Computed values

Iridium in an interstitial position in alpha-quartz silicon(IV) oxide [P3221, No. 154] (net spin 0 μB at charge -1 and 1 μB at charge -2, in a metastable form at charge -1) was studied in r²SCAN (remark: such values missed their lab check), where its relaxation energy (charge -1, from the geometry of charge -2) equals 1.26 eV, its Huang Rhys factor (charge -1, from the geometry of charge -2) equals 49, its effective phonon energy (charge -1, along the -1/-2 configuration coordinate) equals 20 meV, its relaxation energy (charge -2, from the geometry of charge -1) equals 1.47 eV, its Huang Rhys factor (charge -2, from the geometry of charge -1) equals 56 and its effective phonon energy (charge -2, along the -1/-2 configuration coordinate) equals 21 meV.

Within DD-PBE0 on HSE06 geometries, a vacancy on the yttrium sublattice in bixbyite yttrium sesquioxide (charge +1, spin 1, on the Y site with 6 O at a mean 2.28 Å, about C1 symmetry, nucleus: O with 1 O at 1.32 Å and 2 Y at 2.58 to 2.62 Å, 3.84 Å from the atom with the most spin, mean of 2 alike) (remark: the state is in doubt; the sign means little, as η is near 1) is found to have a quadrupole coupling eQVzz/h of ¹⁷O of 15.0 MHz.

Within harmonic transition-state theory on optB88-vdW//rev-vdW-DF2, the reaction Ti(N(CH3)2)2Cl* + AlH3Cl* → TiH(N(CH3)2)2Cl* + AlH2Cl* on Al-terminated Al3Ti(110) (remark: the same calculation in rev-vdW-DF2 missed its lab check on barriers) is found to have a log10 of the forward rate constant in s⁻¹ (200 °C, per site at unit coverages) of 8.5, a log10 of the forward rate constant in s⁻¹ (300 °C, per site at unit coverages) of 9.2, a log10 of the forward rate constant in s⁻¹ (400 °C, per site at unit coverages) of 9.7 and a log10 of the backward rate constant in s⁻¹ (300 °C, per site at unit coverages) of 7.3.

Ir adatom on a free-standing 1H-MoSe2 monolayer with a V_Se2 column vacancy (top and bottom Se of the same column missing) was studied in r2SCAN+rVV10 (remark: not checked against measurements; leaving the opening costs more), where its barrier to pass through the sheet from where it lands equals 0.45 eV.

F-doped anatase TiO2 with 4 F substituting for O and 1 titanium vacancy per 8 formula units (lowest arrangement found, stress-free, space group P2, the ideal anatase cell's axes a ≤ b) was studied in DFT-LDA (remark: the same calculation in PBEsol on the r2SCAN+rVV10 structure missed its lab check), where its optical permittivity along a equals 5.50, its optical permittivity along b equals 5.50 and its optical permittivity along c equals 5.19.

Within B2GP-PLYP-D3(BJ)//ωB97X-D3(BJ), the gas-phase dissociative ionization e⁻ + HfF(NMe2)2 → HfF(NMe2)⁺ + NMe2 + 2 e⁻ (remark: not checked against measurements) is found to have a thermochemical threshold energy at 0 K of 10.32 eV.

Within binary-encounter-Bethe (BEB) theory on Hartree-Fock orbitals with an ωB97M-V threshold, gaseous GeH3(NiPr2) (name: (diisopropylamino)germane) (remark: not checked against measurements) is found to have a total electron-impact ionization cross section at 50 eV of 21.1 Å², a total electron-impact ionization cross section at 70 eV of 22.4 Å², a total electron-impact ionization cross section at 100 eV of 21.7 Å², a total electron-impact ionization cross section at 200 eV of 17.1 Å², a total electron-impact ionization cross section at 500 eV of 9.90 Å² and a total electron-impact ionization cross section at 1000 eV of 5.98 Å².

nitrogen on oxygen's site in a stack of monoclinic HfO2(010) sandwiched between Pt(111) electrodes (9.7 Å from the electrode's outer plane at interface 1, in the monoclinic HfO2, at a site bonded to 3 Hf, 9.4×10¹³ per cm²) was studied in HSE (remark: one site in one model; includes a false magnetism of the electrode), where its charge state at the electrode's Fermi level equals -1 e, its number of Bader electrons that the electrode gains from the defect equals -0.39, its length of the N atom's shortest bond, to Hf equals 1.99 Å and its Bader charge of the N atom equals -1.71 e.